Computed values

r2SCAN meta-GGA gives magnesium replacing aluminum (Mg_Al) in Pt-Al compound Pt3Al (I4/mcm) (25% Mg) an electronic density of states near the Fermi level (within about 0.4 eV) of 0.612 states/eV per atom.
DFT (PBEsol) gives a neutral palladium-on-bismuth antisite (Pd_Bi) in Ta-Pd-Bi compound TaPd6Bi (P4/mmm) (32-atom cell) an electronic density of states near the Fermi level (within about 0.4 eV) of 0.462 states/eV per atom.